[transition-state theory on rev-vdW-DF2//r2SCAN+rVV10] otherwise unpassivated Si(001)-(2×1), reaction SiH2Cl* → SiHCl* + H* (decomposition of an adsorbed fragment; the group's H moves to a surface Si atom that is three or more bonds from its site, and its Si atom bonds to a surface Si atom that is two bonds from its site) at the two atoms of one dimer (Si-SiH2Cl and Ge-Cl), 2.36 nm² surface cell (remark: r2SCAN+rVV10 missed its lab check on barriers; a bare dimer is flat rather than buckled in some state; a spin crossing wasn't calculated; its electronic state is in doubt): log10 of the rate coefficient for crossing the barrier, in s⁻¹, at 400 °C = 5.9, log10 of the rate coefficient for crossing the barrier, in s⁻¹, at 600 °C = 7.5, log10 of the rate coefficient for crossing the barrier, in s⁻¹, at 800 °C = 8.5, log10 of the rate coefficient for crossing the barrier, in s⁻¹, at 1000 °C = 9.2
[transition-state theory on rev-vdW-DF2//r2SCAN+rVV10] Si(100)-(2×1) with each dimer carrying OH on one atom and H on the other, OH always on the same side of the row, reaction O-H* + MoO2Cl2 → O-MoO2Cl* + HCl (first ligand exchange), 1.18 nm² surface cell (remark: r2SCAN+rVV10 missed its lab check on barriers): log10[k(300 °C)/s⁻¹], starting from the adsorbed state = 7.9, log10[k(400 °C)/s⁻¹], starting from the adsorbed state = 8.6
[transition-state theory on ωB97M-V//r2SCAN+rVV10 with a CCSD(T) cluster correction] hydroxylated (101) surface of α-cristobalite SiO2, 4.9 OH nm⁻², all single silanols, reaction O-SiMe3* + BCl3 → O-BCl2* + SiMe3Cl (inhibitor's displacement; following O-H* + SiMe3(NMe2) → O-SiMe3* + HNMe2; the grafted Si is bonded to one O of the surface), 1.63 nm² surface cell (remark: not checked against measurements): log10[k(300 °C)/s⁻¹], starting from the adsorbed state = -4.5, log10[k(400 °C)/s⁻¹], starting from the adsorbed state = -2.1
[transition-state theory on r2SCAN+rVV10] clean GaN(0001) with a 2×2 Ga-adatom reconstruction, reaction H2O(g) → OH* + H* (dissociative adsorption; OH goes to the Ga rest atom and H to the Ga adatom) at an adatom and the nearest rest atom (bare Ga and bare Ga), 1.05 nm² surface cell (remark: this method missed its lab check on barriers): log10[k(700 °C)/s⁻¹], starting from the adsorbed state = 10.1, log10[k(900 °C)/s⁻¹], starting from the adsorbed state = 10.6, log10[k(1100 °C)/s⁻¹], starting from the adsorbed state = 10.9
[transition-state theory on rev-vdW-DF2//r2SCAN+rVV10] otherwise H-saturated Ge(110), reaction BH3(g) → BH2* + H* (dissociative adsorption) at two bonded surface atoms (bare Ge and bare Ge), 1.36 nm² surface cell (remark: r2SCAN+rVV10 missed its lab check on barriers): log10 k (s⁻¹) for barrier crossing from the initial state of the path, 300 °C = 9.5, log10 k (s⁻¹) for barrier crossing from the initial state of the path, 400 °C = 9.9, log10 k (s⁻¹) for barrier crossing from the initial state of the path, 500 °C = 10.2
[transition-state theory on rev-vdW-DF2//r2SCAN+rVV10] β-Si3N4(0001) terminated with 6.0 NH2 and 6.0 NH groups per nm², reaction N-Ti(NMe2)3* + NH3 → N-Ti(NH2)(NMe2)2* + HNMe2 (co-reactant's ligand exchange; following N-H* + Ti(NMe2)4 → N-Ti(NMe2)3* + HNMe2; the grafted Ti is bonded to one NH of the surface), 1.50 nm² surface cell (remark: r2SCAN+rVV10 missed its lab check on barriers): log10[k(300 °C)/s⁻¹], starting from the adsorbed state = 7.5, log10[k(400 °C)/s⁻¹], starting from the adsorbed state = 8.4
[transition-state theory on r2SCAN+rVV10] (100) HfF4 surface, ligand transfer F* + AlCl(CH3)2 → CH3* + AlFCl(CH3), which hands CH3 to a top Hf atom (originally bonded to 6 F), 1.52 nm² surface cell (remark: this method missed its lab check on barriers; a higher saddle may lie on the way; a lower path may exist; the barrier may be largely the molecule's release from another site; the products lie above the transition state): log10 of the kinetic constant in s⁻¹ for the adsorbed molecule passing over the barrier at 150 °C = -3.0, log10 of the kinetic constant in s⁻¹ for the adsorbed molecule passing over the barrier at 250 °C = -0.2, log10 of the kinetic constant in s⁻¹ for the adsorbed molecule passing over the barrier at 350 °C = 1.8
[transition-state theory on rev-vdW-DF2//r2SCAN+rVV10] clean Si(001)-(2×1) under −1.5% biaxial strain, reaction C (second layer) + Si (top layer) → C (top layer) + Si (second layer) (direct exchange between the top two layers; the two bonded atoms swap places directly, with no adatom or vacancy to help), 2.29 nm² surface cell (remark: not checked against measurements; a bare dimer is flat rather than buckled in some state): log10 of the rate coefficient for crossing the barrier, in s⁻¹, at 400 °C = -3.2, log10 of the rate coefficient for crossing the barrier, in s⁻¹, at 600 °C = 0.6, log10 of the rate coefficient for crossing the barrier, in s⁻¹, at 800 °C = 2.9, log10 of the rate coefficient for crossing the barrier, in s⁻¹, at 1000 °C = 4.6